Computed values

According to DFT (PBE), In3AlN4 in C2/m (uniaxial strain ε = -1% along [010]) has a unit-cell edge length a of 10.73 Å, a lattice constant b of 3.188 Å, a c of 5.632 Å, a volumetric mass density of 7.478 g/cm³, an average nearest-neighbour interatomic distance of 2.205 Å and a shortest center-to-vertex distance in the In coordination polyhedron of 2.270 Å.
According to DFT (PBEsol), VNbO4 in Cmmm (uniaxial strain ε = -1% along [100]) has a unit-cell edge length a of 6.503 Å, a lattice constant b of 6.654 Å, a c of 2.969 Å, a volumetric mass density of 5.373 g/cm³, an average nearest-neighbour interatomic distance of 1.967 Å and a shortest center-to-vertex distance in the Nb coordination polyhedron of 1.978 Å.
According to DFT (PBE), CrFeO3 in R32 has a unit-cell edge length a of 5.024 Å, a c of 13.69 Å, a volumetric mass density of 5.187 g/cm³ and an average nearest-neighbour interatomic distance of 1.957 Å. Measurements on CrFeO3 (R-3c) find a density of 5 g/cm³.
At the DFT (PBE) level, VWO5 in I4mm (at p = 6 GPa) shows a unit-cell edge length a of 5.103 Å, a c of 8.693 Å, a volumetric mass density of 4.618 g/cm³, an average nearest-neighbour interatomic distance of 1.803 Å, a shortest center-to-vertex distance in the V coordination polyhedron of 1.768 Å and a longest V bond length in the first coordination shell of 1.821 Å.